{"formula": "Hg₂Ge₂P₃As", "sg": "C2", "xc": "PET-OMat-S (machine-learned potential)", "remark": "without LO-TO splitting", "ω_max(Γ) [cm-1]": 349}
{"formula": "VMnGa", "sg": "I4mm", "xc": "PET-OMat-S (machine-learned potential)", "volume per atom [Å³/atom]": 12.9}
{"formula": "SiO₂", "sg": "Cc", "xc": "PBEsol", "lowest ω_opt(Γ) (< 0 if imaginary) [cm-1]": 36.08, "mean high-frequency relative permittivity": 2.222, "long-wavelength index of refraction (isotropic average)": 1.491, "measured": "refractive index 1.47 (tridymite, at 589 nm, average over directions); SiO2 (α-quartz, P3121): electronic permittivity 2.4"}
{"formula": "TiRhCu₄", "sg": "F4̄3m", "xc": "SOGGA", "volume per atom [Å³/atom]": 12.2}
{"formula": "PdAuAgIn₂", "sg": "P3m1", "xc": "HISS", "volume per atom [Å³/atom]": 20.2}
{"formula": "CsZn₂GaSe₄", "sg": "I222", "xc": "LDA", "lowest ω_opt(Γ) (< 0 if imaginary) [cm-1]": -55.01}
{"formula": "NiCuTe", "sg": "F4̄3m", "xc": "vdW-DF3-opt1", "lowest ω_opt(Γ) (< 0 if imaginary) [cm-1]": 123.6}
{"formula": "Li2BaSnTe2Se2", "sg": "Fmm2", "xc": "PBEsol", "volume per atom [Å³/atom]": 29.0}